Computed values

[HISS] H_O (one H on an O site) in amorphous In-Ga-Sn oxide with In:Ga:Sn = 4:1:1, mean over sites (remark: a learned potential made the glass; not checked against measurements; some of its traps are shallow in r2SCAN, and may ionise in a larger cell; leaves out sites that trap nothing; at some sites another trap is over 1 eV lower): E_CBM - E(-1/+1) = -0.61 eV, position of the +1/-1 charge-state transition below the conduction band bottom, once each charge state has taken any downhill hop = -0.79 eV
[HSE06 (relaxed in HSE06)] self-trapped holes (a peroxide at charge +2) in amorphous Ga-Zn oxide (Ga:Zn = 1:1), on atoms within a few Å of an O site at the top of the valence band, originally bonded to Ga at 1.99 Å, Zn at 2.00 Å, Zn at 2.04 Å, Ga at 2.05 Å (remark: a learned potential made the glass; not checked against measurements, and a related check on crystals missed; one site in one model): E_CBM - E(0/+2) = 2.01 eV, E_CBM - E(+1/+2) = 1.52 eV, E_CBM - E(0/+1) = 2.50 eV, E(0/+2) - E_VBM = 0.85 eV, E(+1/+2) - E_VBM = 1.35 eV, E(0/+1) - E_VBM = 0.36 eV
[HISS] self-trapped holes (a peroxide at charge +2) in amorphous InGaZnO4 (cooled at 3 K/ps), on atoms within a few Å of an O site at the top of the valence band, originally bonded to Ga at 1.86 Å, Zn at 2.01 Å, Ga at 2.08 Å, Zn at 2.16 Å (remark: a learned potential made the glass; not checked against measurements, and a related check on crystals missed; a single hole may be bound too weakly; one site in one model; includes a lasting rearrangement of the glass): E_CBM - E(+1/+2) = 1.54 eV, E(+1/+2) - E_VBM = 1.94 eV
[hybrid DFT (HSE06)] interstitial O in amorphous In-Ga-O with an In/Ga atomic ratio of 3/1, at a site where it rests at charge 0 as a peroxide ion, with O bonded to In at 2.09 Å, In at 2.23 Å, and O bonded to In at 2.20 Å, In at 2.22 Å (remark: a learned potential made the glass; not checked against measurements, and a related check on crystals missed; the RPA puts such levels lower in energy; one site in one model): E_CBM - E(-2/0) = 0.56 eV
[DD-RSH-CAM] GeSi3 [P-4m2], F on Ge's site, an ordered alloy (remark: this method missed its lab check): E_CBM - E(0/+1) = 0.59 eV
[HISS] interstitial O in amorphous Ga-Zn-O with an Ga/Zn atomic ratio of 2/1, at a site where it rests at charge 0 as a peroxide ion, with O bonded to Ga at 1.96 Å, Zn at 2.02 Å, and O bonded to Zn at 1.98 Å, Ga at 1.98 Å (remark: a learned potential made the glass; not checked against measurements, and a related check on crystals missed; one site in one model; includes a lasting rearrangement of the glass): E_CBM - E(-2/0) = 2.02 eV, E(-2/0) - E_VBM = 2.06 eV
[DFT (r2SCAN)] interstitial H in amorphous In2O3 (in cells of 150 atoms), 150-atom sample no. 5 (remark: a learned potential made the glass; not checked against measurements; the RPA puts such levels lower in energy): depth of the (+1/-1) level below the conduction band edge with each charge state at its most stable site and only the hydride counted at -1 = -1.68 eV
[hybrid DFT (HSE06)] interstitial O in amorphous Ga2O3, at a site where it rests at charge 0 as a peroxide ion, with O bonded to Ga at 1.95 Å, Ga at 1.97 Å, and O bonded to Ga at 1.91 Å, Ga at 2.03 Å (remark: a learned potential made the glass; not checked against measurements, and a related check on crystals missed; a single hole may be bound too weakly; one site in one model; includes a lasting rearrangement of the glass): E_CBM - E(-2/-1) = 2.04 eV, E(-2/-1) - E_VBM = 1.54 eV